Calculations on the reaction HCHO* → HCO* + H* on Ru(0001) precovered with 1.3 DMPD per nm² (1.59 nm² cell, dmpd: 2,4-dimethylpentadienyl) with harmonic transition-state theory on r2SCAN+rVV10//rev-vdW-DF2 (remark: the same calculation in rev-vdW-DF2 missed its lab check on clean surfaces' barriers; any barrier to entering the layer is left out) yield a log10 of the reactive sticking probability at 300 °C, assuming no blocking by the layer of 0.0.
With harmonic transition-state theory on r2SCAN+rVV10//rev-vdW-DF2, we obtain for SiH₃Cl* → SiH₃* + Cl* on Si-terminated PtSi(011) (b < a < c) with 17.7 Pt nm⁻² preadsorbed (supercell area of 1.58 nm²) (remark: the same calculation in rev-vdW-DF2 missed its lab check on clean surfaces' barriers; the path may rise further; only an estimate, as no saddle converged; further bonds break past the saddle) a log10 of the reactive sticking probability at 300 °C of 0.0.
Calculations on the elementary step SiH₂Cl₂* → SiH₂Cl* + Cl* on the Si termination of NbSi₂(101̄2) at 16.3 nm⁻² F precoverage (supercell area of 1.53 nm²) with harmonic transition-state theory on RPBE//rev-vdW-DF2 (remark: the layer has a lower arrangement that the search missed; the barrier may be far too high, as the path may not begin at the reactant's lowest pose; the surface itself rearranges; counts from the reactant's rearranged layer; the top may be too high, as its layer is in a higher form than the reactant's; may include a further rebuilding of the surface) yield a log10 of the reactive sticking probability at 300 °C, assuming no blocking by the layer of -60.2.
With harmonic transition-state theory on optB88-vdW//rev-vdW-DF2, we obtain for the elementary step (CH₃)₂NNH₂* → N(CH₃)₂* + NH₂* over Ir(111) in the presence of 7.8 preadsorbed NH species per nm² (supercell area of 1.03 nm²) (remark: the same calculation in rev-vdW-DF2 missed its lab check on clean surfaces' barriers; the layer has a lower arrangement that the search missed; any barrier to entering the layer is left out; may be too fast, as any rise to the separated fragments isn't counted) a log10 of the reactive sticking probability at 300 °C, assuming no blocking by the layer of -5.2.
With harmonic transition-state theory on RPBE//rev-vdW-DF2, we obtain for the splitting of surface-bound HCHO into surface-bound CH₂ and O on the molybdenum (110) surface already carrying 2.3 ethylcyclopentadienyl ligands per square nanometer (supercell area of 1.75 nm²) (remark: any barrier to entering the layer is left out) a log10 of the reactive sticking probability at 300 °C, assuming no blocking by the layer of 0.0.
Calculations on the reaction Rh(EtCp)(cod)* → Rh(cyclo[CH2CH2CHCHCH2CHCHCH])(EtCp)* + H* on Rh(111) precovered with 5.7 CO per nm² (1.57 nm² cell, cod: 1,5-cyclooctadiene) with harmonic transition-state theory on r2SCAN+rVV10//rev-vdW-DF2 (remark: the same calculation in rev-vdW-DF2 missed its lab check on clean surfaces' barriers; the barrier may be too high, as the path starts above the reactants' lowest state; any barrier to entering the layer is left out; the slab's lower magnetic state isn't used; may be too fast, as any rise to the separated fragments isn't counted) yield a log10 of the reactive sticking probability at 300 °C, assuming no blocking by the layer of 0.0.
Calculations on the reaction Ni(CH2CHCH2)(Cp)* → Ni(CH2CHCH)(Cp)* + H* on Ni/Si-terminated NiSi(111) precovered with 7.8 Ni per nm² (supercell area of 1.16 nm²) with harmonic transition-state theory on r2SCAN+rVV10//rev-vdW-DF2 (remark: the same calculation in rev-vdW-DF2 missed its lab check on clean surfaces' barriers; the barrier may be far too high, as the path may not begin at the reactant's lowest pose; may be too fast, as any rise to the separated fragments isn't counted) yield a log10 of the reactive sticking probability at 300 °C of 0.0.
With harmonic transition-state theory on optB88-vdW//rev-vdW-DF2, we obtain for dissociation of adsorbed WOCl₄ into WOCl₃* and Cl* on Si-terminated WSi₂(112) (tetragonal phase) bearing 4.8 CH₃ per nm² (supercell area of 1.24 nm²) (remark: the same calculation in rev-vdW-DF2 missed its lab check on clean surfaces' barriers; the surface itself rearranges; the layer rearranges into a higher form than its reference, and a lower one may exist; DFT didn't follow the whole path; may be too fast, as any rise to the separated fragments isn't counted) a log10 of the reactive sticking probability at 300 °C, assuming no blocking by the layer of -9.6.